{"formula": "sapphire (alumina)", "case": "O-site N paired with O-site N (N_{O}–N_{O}), charge +2, spin 1, about C1 symmetry, nucleus: Al with 5 O at 1.85 to 1.97 Å and 1 N at 2.01 Å, 2.79 Å from the atom with the most spin", "xc": "DD-PBE0 on HSE06 geometries", "remark": "the isotropic part lacks core polarization", "isotropic component of the aluminum-27 hyperfine interaction [MHz]": 27.4, "²⁷Al dipolar hyperfine coupling b (A_∥ = a_iso + 2b) [MHz]": 4.14}
{"formula": "aluminum nitride", "case": "N-on-Al antisite (N_{Al}), charge -1, spin 1/2, about Cs symmetry, nucleus: Al with 4 N at 1.86 to 1.90 Å, 5.4 Å from the atom with the most spin, mean of 2 alike", "xc": "HSE", "remark": "the isotropic part lacks core polarization", "isotropic component of the aluminum-27 hyperfine interaction [MHz]": 1.94, "²⁷Al dipolar hyperfine coupling b (A_∥ = a_iso + 2b) [MHz]": 0.21}